First-principles data

When substitutional lithium on the molybdenum site in 2H-MoTe₂ (space group No. 194) is calculated with DD-RSH-CAM, the closest lithium–tellurium distance, charge state 0 is 2.69 Å, the distance of the Li atom from the lattice site, charge 0 is 0.57 Å, the closest lithium–tellurium distance, charge state -1 is 2.67 Å, the distance of the Li atom from the lattice site, charge -1 is 0.54 Å, the closest lithium–tellurium distance, charge state -2 is 2.70 Å and the distance of the Li atom from the lattice site, charge -2 is 0.31 Å.